First-principles data

* MnSiO₄ (Cmmm, orthorhombic): mBJ (remark: not the ground state) conduction-band effective mass 0.91 mₑ
* AlCl3 (C2/m), at 2 GPa: r2SCAN meta-GGA conduction-band effective mass 0.82 mₑ
* In₃Ga₂P₅ (I4̄m2, tetragonal), +2.4% uniaxial strain along [100], other dimensions held: DFT-LDA conduction-band effective mass 0.06 mₑ
* Al₄PSb₃ (Pmm2, orthorhombic): DFT (PBE) conduction-band effective mass 0.17 mₑ
* NaO₃F (P2₁3, cubic): revPBE conduction-band effective mass 4.80 mₑ
* CsRbGe₂Br₆ (P4/mmm, tetragonal), on the lattice of CsRbSn2Br6: PBE+D3(BJ) conduction-band effective mass 0.22 mₑ
* BaSrHf₂O₆ (P4/mmm, tetragonal), +3% shear strain between [110] and [001]: r2SCAN meta-GGA (remark: doubtful: the result may have an error that comes from the set-up or the analysis) conduction-band effective mass 0.48 mₑ
* K₂SeBr₆ (Fm3̄m, cubic), +1% uniaxial strain along [110]: r2SCAN meta-GGA (remark: doubtful) conduction-band effective mass 0.36 mₑ
* Na₂CaH₂Cl₂ (P4/mmm, tetragonal): PBE+D3(BJ) conduction-band effective mass 0.62 mₑ
* tetragonal HfO₂, -1.5% biaxial strain in the (001) plane: DFT (PBE) conduction-band effective mass 0.90 mₑ
* fluorite-type MgF₂, -2% uniaxial strain along [110]: vdW-DF-cx conduction-band effective mass 0.49 mₑ
* bütschliite K₂CaC₂O₆, +3% biaxial strain in the (0001) plane, other dimensions held: mBJ (remark: doubtful) conduction-band effective mass 1.50 mₑ
* Janus SnSSe (P3m1): r2SCAN+D3(BJ) conduction-band effective mass 0.37 mₑ
* NaLaTi2O6 (I-42m): DFT (PBEsol) (remark: doubtful) conduction-band effective mass 0.70 mₑ
* TiSiC₂ (P3m1, trigonal), -1.5% biaxial strain in the (0001) plane: r2SCAN meta-GGA (remark: doubtful) conduction-band effective mass 0.96 mₑ
* Rb2PbGeO4 (C2), on the lattice of Cs2PbGeO4: DFT (PBEsol) (remark: doubtful) conduction-band effective mass 1.74 mₑ